First-principles data

monoclinic Y2ScAg3O6 in No. 12 was studied in vdW-DF2 (remark: doubtful: it includes the strain energy of another functional's geometry), where its enthalpy of formation equals -2.59 eV/atom.
tetragonal BSi2P in No. 122 was studied in PET-OMAD-S (machine-learned potential), where its enthalpy of formation equals -0.19 eV/atom.
cubic RhSbSe in No. 198 was studied in DFT (PBEsol), where its enthalpy of formation equals -0.59 eV/atom.
hexagonal TiMoAl in No. 194 was studied in rev-vdW-DF2 (remark: doubtful: it includes the strain energy of another functional's geometry), where its enthalpy of formation equals -0.27 eV/atom.
Within SCAN, monoclinic CdZn3Se2STe in No. 8 (remark: doubtful: it includes the strain energy of another functional's geometry) is found to have an enthalpy of formation of -0.68 eV/atom.
In2Al3As4Sb in Cm was studied in optB86b-vdW (remark: doubtful: it includes the strain energy of another functional's geometry), where its enthalpy of formation equals -0.30 eV/atom.
trigonal Pb2Sn2CdTe5 in No. 156 was studied in DFT-LDA (remark: doubtful: it includes the strain energy of another functional's geometry), where its enthalpy of formation equals -0.28 eV/atom.
Within hybrid DFT (HSE06), orthorhombic LuSc2InGaN5 in No. 44 is found to have an enthalpy of formation of -1.11 eV/atom.
Within r²SCAN+SOC, tetragonal YZrSb in No. 129 is found to have an enthalpy of formation of -0.97 eV/atom.
CuAlTe2 in P-4m2 was studied in DFT (PBEsol), where its enthalpy of formation equals -0.28 eV/atom.
Within hybrid DFT (HSE06), LaPdGaSn in R3m (remark: doubtful: it includes the strain energy of another functional's geometry) is found to have an enthalpy of formation of -0.90 eV/atom.
trigonal CsSrAlI6 in No. 149 was studied in DFT-LDA (remark: doubtful: it includes the strain energy of another functional's geometry), where its enthalpy of formation equals -1.47 eV/atom.
Cu2CdGeSe2Te2 in C2 was studied in SevenNet-l3i5 (machine-learned potential), where its enthalpy of formation equals -0.27 eV/atom.
hexagonal CaYPd4Mg2 in No. 187 was studied in DFT (PBEsol), where its enthalpy of formation equals -0.70 eV/atom.
Within DFT-LDA, Heusler Zr2TiAl (remark: doubtful) is found to have an enthalpy of formation of -0.16 eV/atom.
Within SG4, rhombohedral Ba2BN2Cl in No. 166 is found to have an enthalpy of formation of -1.42 eV/atom.
NbTe2IBr in P-1 was studied in rev-vdW-DF2, where its enthalpy of formation equals -0.67 eV/atom.
tetragonal Ga3BP4 in No. 115 was studied in optB86b-vdW (remark: doubtful: it includes the strain energy of another functional's geometry), where its enthalpy of formation equals -0.26 eV/atom.
Within DFT-LDA, tetragonal Si3GeSn2 in No. 119 is found to have an enthalpy of formation of 0.13 eV/atom.
rhombohedral ordered Mg0.8Zn0.2Te in No. 160 was studied in hybrid DFT (HSE06), where its enthalpy of formation equals -0.95 eV/atom.
Within hybrid DFT (HSE06), monoclinic Ag3In2I5 in No. 12 is found to have an enthalpy of formation of -0.46 eV/atom.
monoclinic InGaAlP3 in No. 8 was studied in PET-OMAD-S+D3(BJ) (machine-learned potential), where its enthalpy of formation equals -0.34 eV/atom.
Within optB88-vdW, Rh2AgZn3 in Cmmm (remark: doubtful: it includes the strain energy of another functional's geometry) is found to have an enthalpy of formation of -0.29 eV/atom.
Within OFR2, HfRuCoZn in F-43m is found to have an enthalpy of formation of -0.31 eV/atom.